First-principles data

Within PBEsol+D3(BJ), ordered Al0.5Ga0.5Sb (space group P-4m2) is found to have an enthalpy of mixing ΔH_mix from the F-43m end members GaSb and AlSb of 3.695 meV/atom.